## amorphous SiO2 with 4.1 OH per nm², reaction O-H* + Ru(chd)(CO)3 → O-Ru(CO)3(chd·H)* (Ru(chd)(CO)3 = tricarbonyl(1,3-cyclohexadiene)ruthenium) at a full inhibitor layer of acetic acid (bound by AcOH + OH* → C2H3O2* + H2O; 3.4 per nm²), 1.45 nm² cell
r2SCAN+rVV10 results
remark: one patch of a glass that a learned potential made; the slab has a lower form
reacting H-C distance at the transition state: 1.44 Å
reacting Ru-O distance at the transition state: 2.32 Å
reacting O-H distance at the transition state: 1.32 Å
reacting Ru-C distance at the transition state: 2.26 Å

## Ag-for-Ni substitution at the (110) twin interface in MnP-type NiSi, substituting for Ni 2.7 Å from the boundary plane, one solute atom per 0.68 nm²
r2SCAN results
remark: not checked against measurements
segregation energy from a substitutional site in bulk NiSi (negative if bound): -0.11 eV

## aluminum- and titanium-doped Pca2_1 HfO2 with the two dopants on 12.5% and 6.25% of the cation sites respectively and 3.12% of the O sites vacant for charge compensation, stress-free, one quasi-random Hf26Al4Ti2O62 cell, single domain, axis 1 the long one and 3 along the polarization as counted from fluorite
r2SCAN+rVV10 results
remark: not checked against measurements; the polar phase is strongly distorted; uncertain, as one strain is very soft
piezoelectric constant d33: -5.4 pm/V
piezoelectric constant d31: -5.1 pm/V
piezoelectric constant d32: -1.6 pm/V
piezoelectric constant d15: -7.8 pm/V
piezoelectric constant d24: 9.2 pm/V

## Ru(0001) (clean surface), reaction Ru(EtCp)2 → C14H17Ru* + H* (by C-H scission; Ru(EtCp)2 = bis(ethylcyclopentadienyl)ruthenium) at a full inhibitor layer of diethyl sulfide (bound by Et2S → C2H5S* + C2H5*; 2.5 per nm²), less one molecule per cell,, 1.57 nm² cell
r2SCAN+rVV10 results
remark: not checked against measurements; an unconfirmed saddle; the inhibitors move aside, over an unknown barrier
transition-state energy (relative to the separated reactants): -0.37 eV
activation barrier (from the adsorbed state): 0.65 eV
shift of the transition-state energy by the inhibitor (inhibited less uninhibited surface, each at its best site): 1.93 eV

## wurtzite AlN doped with 16.7% In on the cation sites, (0001) film at +3% biaxial strain, one quasi-random Al40In8N48 cell, lowest unconstrained path found for polarization reversal in 48 formula units
r2SCAN+rVV10 results
volume per cation site (at the transition state): 23.29 Å³
c/a ratio (at the transition state): 1.542
calculated band gap (at the transition state): 2.8 eV

## densified a-SiO2 with one extra Al atom, charge 0, mean over cells' lowest sites
r2SCAN results
remark: not checked against measurements; the glass is a bond-switching model
solution energy (against bulk Al): 1.73 eV
solution energy (against a free Al atom): -1.86 eV

## monoclinic hafnia, B_O, on the 4e site with 3 Hf + 1 O neighbours at a mean 2.19 Å
G0W0 from r2SCAN + r2SCAN relaxation energies results
remark: a charge may not be stable; the host's gap may be too narrow; not converged with the cell's size; not checked against measurements
transition level above valence band (+1/0): 4.72 eV
transition level above valence band (0/-1): 4.66 eV
transition level above valence band (-2/-3): 4.91 eV

## Si dangling bond (backed by two N and one O) near the interface of SiO2 on Si3N4, 0.7 Å into the amorphous Si3N4 from interface 2, total charge 0, reaction: Si-H → bare Si + H on a nearby anion
r2SCAN results
remark: one path at one site in one model; more than one step, with one saddle converged; only H's modes are counted; not checked against measurements
zero-point correction to the forward barrier (with hydrogen): -0.086 eV
zero-point correction to the forward barrier (with deuterium): -0.061 eV
zero-point correction to the reverse barrier (with hydrogen): -0.140 eV
zero-point correction to the reverse barrier (with deuterium): -0.099 eV
zero-point correction to the reaction energy (with hydrogen): 0.054 eV
zero-point correction to the reaction energy (with deuterium): 0.038 eV

## beta-gallium(III) oxide (C2/m, #12), nearest-neighbor Ti_Ga–V_Ga pair, charge 0, spin 1, on the Ga site with 4 O at a mean 1.84 Å and the Ga site with 4 O at a mean 1.84 Å, about C2h symmetry
r2SCAN on HSE06 geometries results
net spin on all the Ga atoms: -0.04 electrons
net spin on all the O atoms: 2.04 electrons
net spin on all the Ti atoms: 0.00 electrons

## perovskite-structured SrHfO3, (110) film at -2% biaxial strain, space group Pnma, pseudocubic axes a ≤ b
LDA results
remark: the same calculation in r2SCAN+rVV10 missed its lab check; r2SCAN+rVV10 missed a lab check of how strain shifts anatase's soft mode
soft-mode frequency along a: 175 cm-1
soft-mode frequency along b: 175 cm-1
soft-mode frequency along c: 145 cm-1
soft-mode share of the ionic permittivity along a: 0.18
soft-mode share of the ionic permittivity along b: 0.18
soft-mode share of the ionic permittivity along c: 0.16

## beta-Si3N4 (P63/m), Pt on Si's site, charge +1, spin 1/2, about Cs symmetry, nucleus: N with 2 Si at 1.76 Å and 1 Pt at 2.00 Å, 2.0 Å from the atom with the most spin
HSE06 results
isotropic ¹⁴N hyperfine coupling a: 2.65 MHz
axial ¹⁴N hyperfine coupling b (A∥ = a + 2b): 5.66 MHz
quadrupole coupling eQVzz/h of ¹⁴N: 4.09 MHz
field-gradient asymmetry η: 0.89
net spin on the atom (in its Voronoi cell): 0.094 electrons
net s spin on the atom (in its PAW sphere): 0.002 electrons

## single In interstitial in amorphous SiO2 containing one OH group for every six Si atoms, charge +1, Fermi level at mid-gap, mean over cells' lowest sites
r2SCAN+rVV10 on r2SCAN geometries results
remark: not checked against measurements; the glass is a bond-switching model
solution energy (against bulk In): -0.05 eV
solution energy (against a free In atom): -2.69 eV

## ionizing collision of an electron with a free SiFI molecule producing SiI + F⁺ + 2e
B2GP-PLYP-D3(BJ)//ωB97X-D3(BJ) results
remark: not checked against measurements
thermochemical threshold energy at 0 K: 23.44 eV

## second transition state in the aqueous oxidation of the Ga-As bond of Ga(OH)2(H2O)-AsH2 (a cluster model of GaAs) by H2O2, no further explicit waters, etchant at 1 mol/L, multistep oxidation; at this point: Ga-O forms, As-O forms, Ga-As breaks, O-O breaks and 2 H transfers
ωB97M-V/SMD//B3LYP-D4 results
remark: probably too high, as this functional overestimates saddles with a long O-O bond
Ga-As Wiberg bond order (bond to the leaving group): 0.78
intrinsic atomic orbital charge on the central Ga: 1.12 e
intrinsic atomic orbital charge on the leaving As: -0.07 e

## HF/hydroxylated m-ZrO2(001), bridging OH density 7.5 nm⁻², coverage 0.93 per nm², reacted: split into F (on Zr) and H (on O), 1 F-H bond opened
HSE06-D3//r2SCAN+rVV10 results
remark: not checked against measurements; other products may be lower
reactive adsorption energy from the gas (negative if exothermic): -1.45 eV

## diamond cubic Si (Fd-3m), Se on Si's site, in its lowest form at each charge
HSE06 results
change in formation energy at a hydrostatic volume change of -1.5% (charge +1, Fermi level at the valence band top): 48 meV
change in formation energy at a hydrostatic volume change of +1.5% (charge +1, Fermi level at the valence band top): -49 meV
change in formation energy at -2% biaxial strain in the (001) plane (charge +1, Fermi level at the valence band top): 146 meV
change in formation energy at +2% biaxial strain in the (001) plane (charge +1, Fermi level at the valence band top): 59 meV
change in formation energy at -1% strain under uniaxial stress along [110] (charge +1, Fermi level at the valence band top): 86 meV
change in formation energy at +1% strain under uniaxial stress along [110] (charge +1, Fermi level at the valence band top): 12 meV

## gaseous MoBr3⁺, triplet, cation of: molybdenum tribromide
PBE0-D3(BJ)//ωB97X-D3(BJ) results
remark: the singlet is spin-contaminated, so the true gap may differ much
electronic energy of the singlet relative to the triplet: 0.28 eV

## MgO in the rock-salt structure with Be occupying 6 of the 16 Mg sites in the cell, lowest arrangement found, stress-free
LDA results
remark: not checked against measurements; the rock-salt cell is probably only metastable; the rock-salt cell is far from its ideal form
energy relative to 0.625 rock-salt MgO + 0.375 wurtzite BeO: 341.1 meV per formula unit

## non-crystalline In–Ga–Zn oxide with [In]:[Ga]:[Zn] = 4:1:1, O atom (bonded to 3 In; 3.81 Å from the defect) at interstitial H (charge -1; as a hydroxyl; nearest metals Zn at 2.5 Å, In at 2.8 Å, In at 2.8 Å, Ga at 3.0 Å and Ga at 3.1 Å)
r2SCAN results
remark: such values missed their lab check; a learned potential made the glass; it may ionize in a larger cell; metals trap two of the electrons, and in HSE06 such forms are almost never as stable as charge +1
quadrupole coupling C_Q of ¹⁷O: 5.09 MHz
field-gradient asymmetry η: 0.35

## Si-Si bond cleavage in SiH(OH)2-SiH3 (a cluster model of silicon) by HF in aqueous solution, 3 further explicit waters, etchant at 1 mol/L, associative path
DLPNO-CCSD(T)/CBS//B3LYP-D4 plus ωB97M-V/SMD solvation results
remark: this method missed its lab check; the change with temperature is unreliable
log10 of the Eyring rate per bond in s⁻¹ (80 °C, 1 mol/L of etchant): -0.3

## 4H-silicon carbide (P63mc, #186), C_i, net spin 2 μB at charge 0 and 1 μB at charge -1, in a metastable form at charge 0
DD-r2SCAN results
remark: such values missed their lab check
emission width at 0 K (hole capture at charge -1): 0.49 eV

## non-crystalline In–Ga–Zn oxide with [In]:[Ga]:[Zn] = 2:1:1, O atom (bonded to 2 In and 2 Zn; 3.79 Å from the defect) at an O vacancy holding one H (charge -1; as H on metal; the missing O was bonded to 2 In and 1 Ga; nearest metals Ga at 1.5 Å, In at 1.7 Å, In at 2.3 Å, Ga at 3.8 Å and In at 3.9 Å)
LAK on r2SCAN geometries results
remark: such values missed their lab check; a learned potential made the glass; metals trap two of the electrons, and in HSE06 such forms are almost never as stable as charge +1
quadrupole coupling C_Q of ¹⁷O: 4.01 MHz

## HfZrO4 (Cmmm), Ti on Zr's site
r2SCAN with HSE06 band edges results
remark: less sure for a partly filled d or f shell; the host's gap may be too narrow; this method missed its lab check
transition level above valence band (0/-1): 3.85 eV
transition level below conduction band (0/-1): 1.44 eV

## gas-phase reaction SiCl4 + H2O → SiCl3(OH) + HCl
ωB97M-V//PBE0-D3(BJ) in PySCF results
remark: not checked against measurements; the barrier from the reactants' complex may be much higher
activation enthalpy at 298 K (one step, from separated reactants): 86.1 kJ/mol